First-principles data

## magnesium zirconium titanium oxide (Mg2ZrTiO6) (Pmm2, #25)
MACE-MPA-0+D3(BJ) (machine-learned potential) results
enthalpy of formation: -2.9 eV atom⁻¹

## lead tin sulfide (PbSnS2) (R-3m, #166)
rev-vdW-DF2 results
energy per atom referenced to the Cm structure: 0.39 meV/atom

## barium scandium vanadium oxide (Ba3ScVO6) (C2/c, #15)
r²SCAN results
maximum local spin moment: 1.780 μB

## Hg6S3Se2Te (Cm)
Stillinger-Weber (force field) results
remark: without LO-TO splitting
highest Γ-point phonon frequency: 337 cm⁻¹